Simulation summary

trigonal BaLaPd₂P₂ (No. 164), external pressure of 1.5 GPa
functional: hybrid DFT (HSE06)
near-Fermi-level density of states (DOS, window half-width ≈ 0.2 eV): 0.209 states/eV per atom

rhombohedral Cd₃Hg₂Zn₂S₇ (No. 160)
functional: DFT-PBEsol
hole effective mass (harmonic mean over directions): 0.215 mₑ
modulus of rigidity (Hill average): 19.49 GPa
E_VRH: 53.09 GPa
c11: 92.06 GPa
c12: 48.15 GPa